| compound | space group | case | method | dNN(N) in the bulk [Å] | q_Löwdin(N), bulk [e] |
|---|---|---|---|---|---|
| Ru (ruthenium metal) | P6_3/mmc, hexagonal | interstitial N atom at a basal edge dislocation with b = 1/3⟨11-20⟩, b = 1/3⟨11-20⟩, line direction ⟨1-100⟩, slip plane (0001), one defect per 9.3 Å of dislocation line | DFT-PBEsol | 1.99 | -0.61 |
| Mo (molybdenum) | Im-3m, cubic | N on an interstitial site at the 1/2⟨111⟩ dislocation of screw character, 1/2⟨111⟩ dislocation, line along ⟨111⟩, one defect every 8.1 Å along the dislocation | DFT-PBEsol | 1.93 | -0.64 |